## dihafnium silicide (Hf₂Si), (101̄0) thin film, about 12 Å thick, with Ti for the outermost Hf
PBEsol results
vacuum work function: 3.89 eV